Calculated properties

compound & symmetry & system & theory & remark & result \\
\hline
CrB2 & R-3m & - & LDA (VWN) & - & density of states N(E) averaged over approximately EF ± 0.2 eV 0.416 states/eV per atom \\
C7H7NO2S4 & P21/c & at 2 GPa & HSE06+D3 & - & theoretical band gap 2.1 eV \\
C18H10Cl2O2S2 & P-1 & -2.4% uniaxial strain parallel to [100] & rVV10 & - & softest optical mode frequency at q = 0 (negative if unstable) 57.81 cm-1 \\
PtTi4Hf2Sb & Pm & - & HSE06 & - & density of states N(E) averaged over approximately EF ± 0.2 eV 0.608 states/eV per atom \\
RbSrCl3 & R-3 & - & HSE06 & - & ρ_calc 2.513 g/cm^3; avg. NN distance rNN 2.970 Å; cell length a 7.702 Å; unit cell dimension c 21.57 Å; mean distance d_avg of the 6 nearest atoms from the Sr site 2.912 Å \\
Fe6O & P-31m & - & vdW-DF-cx & - & density of states N(E) averaged over approximately EF ± 0.2 eV 1.180 states/eV per atom; DOS spin polarization near EF -23.48 %; largest local spin magnetic moment μ_spin 2.507 Bohr magnetons \\
SnFeLaSrO6 & Pc & - & r2SCAN+rVV10 & not the ground state; doubtful & directionally averaged hole effective mass (harmonic mean) 1.106 m₀ \\
Zr2Hf3N4 & C2/m & at p = 2.5 GPa & r2SCAN & - & cell length a 10.56 Å; lattice parameter b 3.188 Å; unit cell dimension c 7.897 Å; ρ_calc 11.07 g/cm^3; avg. NN distance rNN 2.219 Å; min. Hf–1NN distance 2.202 Å \\
CsCl-type InLa & - & - & r2SCAN & - & formation energy -0.6 eV/atom \\
Co2IrNb & Amm2 & -1% uniaxial strain parallel to [010] & mBEEF & - & density of states N(E) averaged over approximately EF ± 0.2 eV 0.718 states/eV per atom \\
Sb2STe2 & P2/m & +2% uniaxial strain along [010], other dimensions held & rev-vdW-DF2 & - & energy relative to the unstrained structure 2.703 meV per atom; axial stress under uniaxial loading (tensile positive) 1.453 GPa \\
In3KSb2Te2 & P-4m2 & - & r2SCAN & without LO-TO splitting & ω_max(Γ) 183 cm-1 \\
Li4SiGeS6 & P1 & - & evGW0@r2SCAN & - & theoretical direct band gap 5.041 eV \\
Co2GaGe & Fm-3m & +2.25% uniaxial strain along [111], other dimensions held & PBEsol & - & magnetic moment per atom 0.3 μ_B/atom \\
InFe2Si & P4/mmm & magnetic ordering: ferromagnetic & TM & - & volume per atom 13 Å3/atom \\
Rb3Cs3Cd6AsP5 & P31m & - & PET-OMat-S (machine-learned potential) & without LO-TO splitting & ω_max(Γ) 294 cm-1 \\